Calculated properties

formula	case	theory	remark	result
C at the Σ19 (116)[1-10] symmetric tilt grain boundary in bcc Mo	substituting on the most compressed Mo site, one solute atom per 0.61 nm²	r²SCAN	this method missed its lab check; the solute relaxes over 1 Å off that site	energy of the segregated solute minus that of the solute on an interstitial site in bulk Mo -1.77 eV
B at the coincidence interface of Mo(110) with N-terminated TiN(111)	one solute atom per 0.98 nm², matched at 14:13 surface cells, rotated by 0.8°, TiN strained by 0.2% and -2.7%	PBEsol	not checked against measurements; an idealized interface, with no sites tried inside the TiN	segregation energy at the most stable site, relative to an interstitial site in bulk Mo (negative = favorable segregation) -1.54 eV